IGZO (InGaZnO₄) (R3m, No. 160), neutral indium on the gallium site (In(Ga)), 28-atom host supercell, chemical potentials taken from the elemental phases by MACE-MPA-0 (machine-learned potential) => defect formation energy 1.26 eV